Simulation summary

Q: What does PBEsol+DMFT give for VNi4Si3 (P4/mmm)?
A: The largest screened d-shell local moment in the paramagnetic phase is 0.730 μ_B, the max. instantaneous d moment is 1.994 μ_B and the quasiparticle mass enhancement is 1.482.

Task: estimate the vdW-DF3-opt2 result for a (100)-oriented SrTiN2 surface (P4/nmm) (9.6 Å thick layer).
Answer: E_vac − E_CBM 2.3 eV